{"formula": "LaRh2PdB", "sg": "P4/mmm", "xc": "DFT-r2SCAN", "electronic DOS at the Fermi energy [per eV per atom]": 0.13}